1. a-InGaZnO4 (cooling rate 3 K/ps), Zn atom (bonded to 4 O; 3.82 Å from the defect) at interstitial H (charge -1; as H on metal; nearest metals In at 1.8 Å, Zn at 1.9 Å, Zn at 2.1 Å, Zn at 2.3 Å and In at 3.2 Å): r²SCAN (remark: not checked against measurements; a learned potential made the glass; usually not the lowest form at this charge; includes a lasting rearrangement of the glass; without the cell's charged background, about 0.2 eV higher per unit of positive charge; with the core hole its sign may differ) Zn 1s BE shift (initial state only) vs. mean Zn BE of the defect-free film 0.28 eV, initial-state chemical shift of the Zn 1s XPS binding energy from the same atom's defect-free value 0.09 eV